## wurtzite GaN in P63mc, interstitial Al, charge +3
r2SCAN results
distance from Al to N (the 3 nearest N): 1.89 Å
stretching force constant between Al and N (the 3 nearest N): 8.9 eV/Å²
distance from Al to Ga (the 3 nearest Ga): 2.43 Å
stretching force constant between Al and Ga (the 3 nearest Ga): 8.3 eV/Å²
distance from Al to N (the 4th to 6th nearest N): 2.49 Å
stretching force constant between Al and N (the 4th to 6th nearest N): -2.5 eV/Å²

## cubic BN in F-43m, point defect Al_B, charge state q = 0
PBEsol results
distance from Al to N (the 4 nearest N): 1.75 Å
stretching force constant between Al and N (the 4 nearest N): 22.4 eV/Å²